Calculated properties

In₂PSb in P-4m2
functional: PBE+D4
average volume per atom: 30.3 Å³/atom

GaAlN₂ in P3m1, (0001) biaxial strain, ε = -1.5%
functional: PET-MAD-S 1.6 (machine-learned potential)
strain energy Es: 6.942 meV atom⁻¹
average of the two in-plane principal stresses (tension taken as positive): -7.020 GPa

NaAsSeTe in P3m1
functional: PBE
theoretical energy gap: 0.61 eV

Ba₂ZrPbO₆ in Fm-3m, (111) biaxial strain, ε = -0.75%
functional: PBE0@PBE
theoretical energy gap: 4.74 eV